## Tl₄CuO₂I₂ [Ibam]
r2SCAN meta-GGA results
calculated minimum vertical gap between the valence and conduction bands: 1.18 eV

## hafnium titanium oxide HfTi₂O₆ [P-31m]
PBEsol, harmonic results
lowest non-acoustic phonon frequency at Γ using the PBEsol functional (negative values denote imaginary modes): -30 cm-1
highest zone-centre vibrational frequency in PBEsol neglecting LO–TO splitting: 758 cm-1
lowest phonon frequency at cell-doubling q-points (PBEsol, negative if imaginary): 34 cm-1
largest imaginary phonon frequency from PBEsol (shown as negative, 0 if none): -30 cm-1
maximum lattice vibrational frequency at the PBEsol level: 771 cm-1

## calcium cobalt oxide CaCoO₂ [Fd-3m]
r2SCAN meta-GGA results
calculated density: 4.77 g/cm^3
energy above the lowest-energy combination of other phases: 124 meV/atom
crystal binding energy relative to isolated atoms: 5.20 eV atom⁻¹

## rubidium sodium copper sulfide RbNaCu₆S₄ [P-1]
DD-r2SCANH with spin-orbit coupling results
DD-r2SCANH minimum direct gap minus fundamental gap: 0.00 eV

## cobalt rhodium chloride CoRhCl₆ [R3]
r2SCAN+U results
atomic volume: 23 Å3/atom

## copper chromium fluoride Cu₄CrF₁₅ [C2/c]
r2SCAN+U results
net magnetization: 0.0 μB/atom

## intermetallic Ti₄Fe₉Ga₃ [Pm-3m]
DFT (PBE) results
atomic volume: 12 Å3/atom

## hexagonal ZrO [P-62m]
r2SCAN meta-GGA results
calculated density: 6.92 g/cm^3
energy above the lowest-energy combination of other phases: -42 meV/atom
crystal binding energy relative to isolated atoms: 7.17 eV atom⁻¹
N(E_F): 0.02 per eV per atom